DFT results

* Pb2HfSnO6 [I4mm], at 2 GPa: mBJ electron effective mass 0.37 m_e
* ordered W₀.₅Mo₀.₅S₂ [P6̄m2, no. 187], (0001) in-plane biaxial strain of +1%: PBE+D3(BJ) (remark: doubtful) electron effective mass 0.66 m_e
* ordered Sc₀.₅Ga₀.₅N [P3m1, no. 156]: GGA-PBEsol electron effective mass 0.21 m_e
* K₂ZrO₃ [Pnma, no. 62], sheared by +4.5% between the [001] and [010] axes: r2SCAN meta-GGA electron effective mass 0.54 m_e
* HfZr₂SiO₈ [Amm2, no. 38]: r2SCAN meta-GGA electron effective mass 0.86 m_e
* NaLiClBr [R3m], -1.5% uniaxial strain along [0001]: GGA-PBE electron effective mass 0.39 m_e
* YSc₃InN₅ [R3m, no. 160]: r2SCAN meta-GGA electron effective mass 0.40 m_e
* rhombohedral BiAlO3 [R3c]: GLLB-SC electron effective mass 0.43 m_e
* InAlGa₂S₆ [Cm, no. 8]: GGA-PBEsol electron effective mass 0.17 m_e
* GeSiO4 [Fmmm]: GGA-PBE electron effective mass 0.53 m_e
* KNa₂AsO₄ [I4̄2m, no. 121]: GGA-PBEsol electron effective mass 0.45 m_e
* ZrF₄ [Ccce, no. 68], at p = 6 GPa: DFT-LDA (remark: doubtful) electron effective mass 2.89 m_e
* Sn₂GeSi₃N₈ [Pm, no. 6], +2.4% uniaxial deformation along [001], cell otherwise fixed: GGA-PBE (remark: doubtful: the cell isn't fully relaxed) electron effective mass 0.31 m_e
* ordered Mg₀.₄Zn₀.₆O [Cm, no. 8], (001) in-plane biaxial strain of -0.5%: r2SCAN meta-GGA electron effective mass 0.28 m_e
* WSTe [Cm, no. 8]: PBE+D3(BJ) (remark: doubtful) electron effective mass 0.54 m_e
* InGa₂Sb₃ [R3, no. 146]: mBJ electron effective mass 0.04 m_e